Calculated properties

[r²SCAN] LaY5Cu4 (P4/mmm): electrons per atom (filled shells, La 5d) = 2.5, band centre from the Fermi level (filled shells, La 5d) = -0.89 eV, electrons per atom (filled shells, La 4f) = 0.1, band centre from the Fermi level (filled shells, La 4f) = -0.50 eV, electrons per atom (filled shells, Y 4d) = 2.2, band centre from the Fermi level (filled shells, Y 4d) = -1.78 eV
[r²SCAN] La2PtAl6 (P-3m1, No. 164): electrons per atom (filled shells, Al 3p) = 2.0, band centre from the Fermi level (filled shells, Al 3p) = -3.06 eV
[r2SCAN+rVV10] La8SiSe4S3 (R-3m, No. 166): electrons per atom (filled shells, La 5d) = 2.1, electrons per atom (filled shells, La 4f) = 0.2, band centre from the Fermi level (filled shells, La 4f) = -2.34 eV, electrons per atom (filled shells, Si 3p) = 2.9, band centre from the Fermi level (filled shells, Si 3p) = -1.66 eV, electrons per atom (filled shells, Se 4p) = 4.5
[r²SCAN] CdGaPS (R3m): electrons per atom (filled shells, Cd 4d) = 10, band centre from the valence band top (filled shells, Cd 4d) = -8.07 eV, electrons per atom (filled shells, Ga 4s) = 1.0, band centre from the valence band top (filled shells, Ga 4s) = -6.99 eV, electrons per atom (filled shells, Ga 4p) = 1.8, electrons per atom (filled shells, P 3p) = 3.9
[r²SCAN] SrFe5P3 (Cmcm, No. 63): electrons per atom (filled shells, Fe 3d) = 6.8, band centre from the Fermi level (filled shells, Fe 3d) = -2.93 eV, electrons per atom (filled shells, P 3p) = 4.1, band centre from the Fermi level (filled shells, P 3p) = -4.67 eV
[r2SCAN+rVV10] TlCdCl2F (P21/m, No. 11): electrons per atom (filled shells, Tl 6s) = 1.9, band centre from the valence band top (filled shells, Tl 6s) = -2.19 eV, electrons per atom (filled shells, Tl 6p) = 0.5, band centre from the valence band top (filled shells, Tl 6p) = -2.29 eV, electrons per atom (filled shells, Cd 4d) = 10, band centre from the valence band top (filled shells, Cd 4d) = -6.75 eV
[r²SCAN] LaCuAlGe2 (I-4m2, No. 119): electrons per atom (filled shells, Al 3p) = 2.0, band centre from the Fermi level (filled shells, Al 3p) = -4.76 eV, electrons per atom (filled shells, Ge 4s) = 1.3, band centre from the Fermi level (filled shells, Ge 4s) = -8.93 eV, electrons per atom (filled shells, Ge 4p) = 3.0, band centre from the Fermi level (filled shells, Ge 4p) = -3.38 eV
[r²SCAN] Ce3AlVS7 (P63, No. 173): electrons per atom (filled shells, Ce 5d) = 1.7, electrons per atom (filled shells, Ce 4f) = 1.2, band centre from the valence band top (filled shells, Ce 4f) = -0.27 eV, electrons per atom (filled shells, Al 3p) = 1.6, electrons per atom (filled shells, V 3d) = 3.8, band centre from the valence band top (filled shells, V 3d) = -1.49 eV
[r²SCAN] ZrZnSi (Pnma, No. 62): electrons per atom (filled shells, Zr 4d) = 3.5, band centre from the Fermi level (filled shells, Zr 4d) = -2.45 eV, electrons per atom (filled shells, Zn 3d) = 9.9, band centre from the Fermi level (filled shells, Zn 3d) = -8.17 eV, electrons per atom (filled shells, Si 3p) = 3.4, band centre from the Fermi level (filled shells, Si 3p) = -3.78 eV
[r2SCAN+rVV10] AgTi2Te4 (P2/m, No. 10): electrons per atom (filled shells, Ag 4d) = 9.9, band centre from the Fermi level (filled shells, Ag 4d) = -4.79 eV, electrons per atom (filled shells, Ti 3d) = 2.8, band centre from the Fermi level (filled shells, Ti 3d) = -2.28 eV, electrons per atom (filled shells, Te 5s) = 1.8, band centre from the Fermi level (filled shells, Te 5s) = -11.57 eV
[r²SCAN] EuPd2Sn2 (P4/nmm, No. 129): electrons per atom (filled shells, Sn 5s) = 1.3, band centre from the Fermi level (filled shells, Sn 5s) = -7.67 eV, electrons per atom (filled shells, Sn 5p) = 2.7, band centre from the Fermi level (filled shells, Sn 5p) = -2.90 eV
[r2SCAN+rVV10] Ba4BiAsI2 (P2/m): electrons per atom (filled shells, As 4s) = 1.8, band centre from the valence band top (filled shells, As 4s) = -8.68 eV, electrons per atom (filled shells, As 4p) = 5.0, band centre from the valence band top (filled shells, As 4p) = -0.73 eV, electrons per atom (filled shells, I 5p) = 5.7, band centre from the valence band top (filled shells, I 5p) = -3.93 eV
[r²SCAN] Mg3NiCu2 (Cmmm, No. 65): electrons per atom (filled shells, Ni 3d) = 9.1, band centre from the Fermi level (filled shells, Ni 3d) = -1.48 eV, electrons per atom (filled shells, Cu 3d) = 9.9, band centre from the Fermi level (filled shells, Cu 3d) = -3.20 eV
[r²SCAN] Au2CuIn (I-4m2, No. 119): electrons per atom (filled shells, In 5p) = 2.5, band centre from the Fermi level (filled shells, In 5p) = -4.18 eV
[r2SCAN+rVV10] TlSe-type TlS: electrons per atom (filled shells, Tl 6s) = 1.5, band centre from the valence band top (filled shells, Tl 6s) = -5.34 eV, electrons per atom (filled shells, Tl 6p) = 1.2, electrons per atom (filled shells, S 3p) = 4.5, band centre from the valence band top (filled shells, S 3p) = -2.53 eV
[r²SCAN] La2NiC4 (Ibam, No. 72): electrons per atom (filled shells, C 2p) = 3.1, band centre from the Fermi level (filled shells, C 2p) = -4.72 eV
[r2SCAN+U] CaLaCoFeO6 (Pc): electrons per atom (filled shells, Fe 3d) = 5.6, band centre from the valence band top (filled shells, Fe 3d) = -6.01 eV, electrons per atom (filled shells, O 2p) = 5.0, band centre from the valence band top (filled shells, O 2p) = -2.80 eV
[r²SCAN] Mg5Ag2In4 (Pbam): electrons per atom (filled shells, Ag 4d) = 9.8, band centre from the Fermi level (filled shells, Ag 4d) = -5.66 eV, electrons per atom (filled shells, In 5s) = 1.5, band centre from the Fermi level (filled shells, In 5s) = -5.47 eV, electrons per atom (filled shells, In 5p) = 2.9, band centre from the Fermi level (filled shells, In 5p) = -2.97 eV
[r²SCAN] Ce2NiO2Se2 (P-4m2, No. 115): electrons per atom (filled shells, O 2p) = 4.7, band centre from the Fermi level (filled shells, O 2p) = -4.33 eV, electrons per atom (filled shells, Se 4p) = 4.6, band centre from the Fermi level (filled shells, Se 4p) = -3.34 eV
[r²SCAN] LaCu2Au4 (I4/mmm): electrons per atom (filled shells, Au 5d) = 9.7, band centre from the Fermi level (filled shells, Au 5d) = -4.76 eV
[r²SCAN] NiPtCuZn (F-43m, No. 216): electrons per atom (filled shells, Ni 3d) = 9.0, band centre from the Fermi level (filled shells, Ni 3d) = -1.30 eV, electrons per atom (filled shells, Pt 5d) = 9.3, band centre from the Fermi level (filled shells, Pt 5d) = -3.48 eV, electrons per atom (filled shells, Cu 3d) = 9.8, band centre from the Fermi level (filled shells, Cu 3d) = -2.61 eV
[r2SCAN+U] CrTiIrO6 (P42nm, No. 102): electrons per atom (filled shells, Cr 3d) = 4.0, band centre from the valence band top (filled shells, Cr 3d) = -2.67 eV, electrons per atom (filled shells, Ti 3d) = 1.8, band centre from the valence band top (filled shells, Ti 3d) = -4.35 eV, electrons per atom (filled shells, Ir 5d) = 6.4, band centre from the valence band top (filled shells, Ir 5d) = -3.96 eV
[r2SCAN+U+rVV10] KLiCo2Cl6 (C2/c, No. 15): electrons per atom (filled shells, K 3p) = 6.0, band centre from the valence band top (filled shells, K 3p) = -11.66 eV, electrons per atom (filled shells, Co 3d) = 7.2, band centre from the valence band top (filled shells, Co 3d) = -2.96 eV, electrons per atom (filled shells, Cl 3p) = 5.7, band centre from the valence band top (filled shells, Cl 3p) = -1.84 eV
[r²SCAN] Zn4Ga3 (Immm): electrons per atom (filled shells, Zn 3d) = 10, band centre from the Fermi level (filled shells, Zn 3d) = -7.90 eV, electrons per atom (filled shells, Ga 4s) = 1.4, band centre from the Fermi level (filled shells, Ga 4s) = -6.28 eV, electrons per atom (filled shells, Ga 4p) = 2.7, band centre from the Fermi level (filled shells, Ga 4p) = -4.36 eV